At the SevenNet-0 (machine-learned potential) level, Nb3Hg [Pm-3n, cubic] shows a formation energy from the elements of 0.1 eV per atom.

At the PET-OMat-S (machine-learned potential) level, CoNiSi2 [Pmm2, orthorhombic] shows a formation energy from the elements of -0.5 eV per atom.

According to MACE-MPA-0 (machine-learned potential), Ta2Nb4C3N3 [Pm] (1 + 1 superlattice) has a formation energy from the elements of -0.6 eV per atom.

At the PBE+D3(BJ) level, NbWS2Te2 [R3m, rhombohedral] (2/2 superlattice) shows a formation energy from the elements of -0.6 eV per atom.

At the DFT (PBEsol) level, MnFeCo2Pd2Ni2 [Pmmm, orthorhombic] (2/2 superlattice) shows a formation energy from the elements of 0.0 eV per atom.

According to vdW-DF-cx, HfZrTi2N2 [Pm] (1 + 1 superlattice) has a formation energy from the elements of -1.5 eV per atom.

According to DFT (PBEsol), Ba2F2BrCl [P4mm, tetragonal] (1/1 superlattice) has a formation energy from the elements of -3.3 eV per atom.

According to PET-OMAD-S (machine-learned potential), Ga4P2SbAs [Cm, monoclinic] (1/1 superlattice) has a formation energy from the elements of -0.3 eV per atom.

At the MS2 level, HfSiC2 [P63mc] (remark: doubtful: it includes the strain energy of another functional's geometry) shows a formation energy from the elements of 0.0 eV per atom.

At the DFT (PBE) level, MnPtTeSe [Pmma, orthorhombic] (1/1 superlattice) (remark: not the ground state; doubtful: it includes the strain energy of another functional's geometry) shows a formation energy from the elements of -0.2 eV per atom.

At the SevenNet-l3i5 (machine-learned potential) level, RuCoZnGe [F-43m, cubic] shows a formation energy from the elements of -0.1 eV per atom.

At the PET-OMAD-S (machine-learned potential) level, Nb2PSbS2 [Cm, monoclinic] shows a formation energy from the elements of -0.8 eV per atom.